Simulation summary

| compound | symmetry | method | result |
|---|---|---|---|
| Cs4Re6(CN)4S9 | P-1 | r2SCAN+rVV10 | effective mass of holes in the [011] direction 0.65 m0; m* of holes at 2° from the normal to (100) 7.5 m0 |
| Na2BiAtO6 | P21/c | r2SCAN | hole effective mass along the b axis 0.70 m0; m_h* (∥ a) 1.0 m0; out-of-plane hole effective mass (⊥ ab) 6.3 m0 |
| LaP5 | P21/m | r2SCAN | m_h at 6° to [001] 0.48 m0; hole effective mass along the b axis 0.59 m0; m* of holes at 6° from the normal to (100) 4.2 m0 |
| SrGa2Te4 | Cccm | r2SCAN+rVV10 | hole effective mass along the b axis 0.45 m0; m_h* (∥ a) 0.56 m0; hole eff. mass (c direction) 0.92 m0 |
| LaO(NO3) | Pcca | r2SCAN+rVV10 | m_h* (∥ a) 2.3 m0; hole effective mass along the b axis 2.4 m0; hole eff. mass (c direction) 14 m0 |
| RbIn2Sn2Cl7 | Imm2 | r2SCAN+rVV10 | m_h* (∥ a) 0.25 m0; hole eff. mass (c direction) 1.7 m0 |
| Rb2CeBr4F2 | C2/m | r2SCAN+rVV10 | hole effective mass at 22° from [101] 0.76 m0; hole effective mass at 17° from [10−1] 7.4 m0; hole effective mass along the b axis 9.3 m0 |
| MgGa2TeS6 | C2/c | r2SCAN | hole effective mass at 7° from [101] 0.53 m0; m_h at 24° to [001] 3.7 m0; hole effective mass along the b axis 5.8 m0 |
| Na3Pu2SbSe6 | C2/m | r2SCAN+rVV10 | hole effective mass at 15° from [10−1] 2.6 m0; hole effective mass along the b axis 3.6 m0; hole effective mass at 16° from [101] 7.7 m0 |
| benzene I (C6H6) | - | r2SCAN+rVV10 | hole effective mass along the b axis 1.6 m0; m_h* (∥ a) 2.8 m0; hole eff. mass (c direction) 28 m0 |
| C12H12AgNO3S | P21 | r2SCAN+rVV10 | hole effective mass along the b axis 5.8 m0 |
| Na2Li2P2S6 | C2/m | r2SCAN | hole effective mass along the b axis 0.86 m0; hole effective mass at 10° from [101] 2.4 m0; hole effective mass at 14° from [10−1] 5.1 m0 |
| Ge4Se9 | Pca21 | r2SCAN+rVV10 | hole effective mass along the b axis 0.71 m0; m_h* (∥ a) 3.1 m0; hole eff. mass (c direction) 14 m0 |
| Na2SrTa2O7 | I4/mmm | r2SCAN | effective hole mass parallel to the ab plane 2.7 m0; hole eff. mass (c direction) 7.7 m0 |
| Na3LaBi2S6 | C2/m | r2SCAN | hole effective mass m_h* at 2° from [100] 0.66 m0; hole effective mass along the b axis 0.79 m0; hole eff. mass (2° from ab-plane normal) 2.3 m0 |
| NiCr(PO4)2 | P1 | r2SCAN+U | m_h at 18° to [001] 4.8 m0; hole effective mass at 11° from [1−10] 14 m0; hole effective mass at 18° from [11−1] 15 m0 |